Within HSE06-D3(BJ)//r2SCAN+rVV10, the reaction O-H* + HfCl4 → O-HfCl3* + HCl (first ligand exchange) on hydroxylated hexagonal La2O3(0001), with 10.0 OH per nm² (1.20 nm² cell) (remark: not checked against measurements) is found to have a reaction energy (from the separated reactants to the separated products, at the best site found) of -3.10 eV.